DFT results

Compound & Symmetry & Functional & Result \\
\hline
BaCu4SbP2 & P4/mmm & r2SCAN & modulus of elasticity in shear 33.2 GPa; Young's modulus 86.5 GPa; negative ratio of transverse to axial strain 0.30; crystallographic density D_x 6.30 g/cm³; bulk modulus B 73.7 GPa; universal anisotropy index A^U 0.81 \\
Na5LiBr6 & C2/m & r2SCAN+rVV10 & formation energy -1.78 eV atom⁻¹ \\
CsAgScTe3 & P21/m & r2SCAN+rVV10 & electric field gradient V_zz at Cs 5.56 ×10²¹ V/m²; η_Q(Cs) 0.99; magnitude of the Cs quadrupole coupling constant 0.461 MHz; highest pure quadrupole resonance frequency of cesium 0.088 MHz; electric field gradient V_zz at Ag -3.77 ×10²¹ V/m²; η_Q(Ag) 0.18 \\
SrMnGe3 & P63/mmc & r2SCAN & unscreened plasma frequency 2.92 eV; Fermi velocity v_F (rms) 4.64 ×10⁵ m/s; ρλ 29.2 ×10⁻¹⁶ Ω m²; minimum plasma frequency 2.77 eV; Drude plasma energy (maximum over directions) 3.19 eV; resistivity scaling figure of merit ρλ for the best axis 24.8 ×10⁻¹⁶ Ω m² \\
CaY2SnO6 & R-3 & r2SCAN & m_e* (∥ ab) 0.50 m_e; electron effective mass along the c axis 0.39 m_e \\
Ho3(SeO3)4F & P63mc & r2SCAN & Se–O nearest-neighbor distance 1.69 Å; Ho–O nearest-neighbor distance 2.30 Å; Ho–F nearest-neighbor distance 2.32 Å \\
KCuSeBr6 & C2 & r2SCAN+rVV10 & K 3p orbital occupancy per atom 6.0; centre of gravity of the occupied K 3p states with respect to the top of the valence band -13.10 eV; Cu 3d orbital occupancy per atom 9.7; centre of gravity of the occupied Cu 3d states with respect to the top of the valence band -0.90 eV; Se 4p orbital occupancy per atom 3.3; Br 4p orbital occupancy per atom 5.4 \\
C14H26NiO6 & P-1 & r2SCAN+rVV10 & elastic constant C45 3.1 GPa; elastic constant C46 1.2 GPa; elastic constant C56 3.7 GPa \\